Calculated properties

With r2SCAN, harmonic, we obtain for ScHfN2 in P4/mmm (element: Hf) a root-mean-square displacement of Hf along one axis at 298 K by r2SCAN of 0.049 Å.